{"formula": "Al_ad on Al/Zr-terminated ZrAl(001) (CrB type)", "case": "ideal bulk termination", "xc": "DFT-r2SCAN", "remark": "not checked against measurements; may include the magnetism of the slab's underside; no saddle was resolved above the path's highest minimum; the saddle point is unconfirmed; uses lower magnetic states in which it wasn't relaxed; this ideal face wouldn't be stable in equilibrium", "Vineyard attempt frequency along [100] [THz]": 9.8, "abs(ν‡), imaginary mode at the transition state, along [100] [THz]": 3.1}
{"formula": "hydroxylated α-cristobalite SiO₂(101) with 4.9 single silanols per nm²", "case": "etch step (*O)3Si(OH) + HCl(g) + H2O(g) → (*O)3SiCl + H2O(g) + H2O(g) (HCl replacing OH, with H2O as the proton's relay), cell area 1.63 nm²", "xc": "RPBE//r2SCAN+rVV10", "remark": "r2SCAN+rVV10 missed its lab check on barriers; a higher saddle may lie on the way; the saddle covers only a later part of the step; the saddle covers only part of the step", "reverse barrier height referenced to the adsorbed products [eV]": 0.59}